First-principles data

With DFT-HSE06, we obtain for ordered Ga0.5Al0.5Sb in R3m, rhombohedral (carriers: electrons, level: amset-hse06, length: 16, thickness: 5, oxide: 1, gates: 2, supply: 0.7, off: -8) an electron drift mobility along the source–drain axis of 8000 cm² V⁻¹ s⁻¹ and an electron–polar-phonon scattering rate in the channel of 2.6 per ps. Calculations on Pb2Se5 in C2 (carriers: electrons, level: amset-hse06, length: 12, thickness: 3, oxide: 0.7, gates: 2, supply: 0.6, off: -8, permittivity: 27) with DFT-HSE06 yield an electron drift mobility along the source–drain axis of 151 cm² V⁻¹ s⁻¹ and an electron–polar-phonon scattering rate in the channel of 79.7 per ps.